Calculated properties

formula  symmetry  case  method  remark  ¹⁷O A_iso [MHz]  ¹⁷O anisotropic HFCC A_aniso (A∥ = A_iso + 2A_aniso) [MHz]  ¹⁷O nuclear quadrupole coupling e²Qq/h [MHz]  ∫(ρ↑ − ρ↓) dV over the atom's Voronoi cell [electrons]
α-quartz SiO2  -  Sn_Si-V_O complex, charge +1, spin 1/2, about C1 symmetry, nucleus: O with 2 Si at 1.62 to 1.63 Å, 3.35 Å from the atom with the most spin  PBEsol on HSE06 geometries  this charge is never the stable one  -6.18  -1.49  -4.99  0.017
monoclinic HfO2  P21/c  point defect Ru_i, charge +3, spin 1/2, about Ci symmetry, nucleus: O with 1 Ru at 2.01 Å and 3 Hf at 2.13 to 2.22 Å, 2.01 Å from the atom with the most spin, mean of 2 alike  DD-PBE0 on HSE06 geometries  -  -2.93  -6.85  -4.09  0.035
α-Al2O3  R-3c  Zn on Al's site, charge +1, spin 1, about C3 symmetry, nucleus: O with 4 Al at 1.87 to 1.99 Å, 2.63 Å from the atom with the most spin, mean of 3 alike  PBEsol on HSE06 geometries  -  -2.05  -5.03  1.33  0.063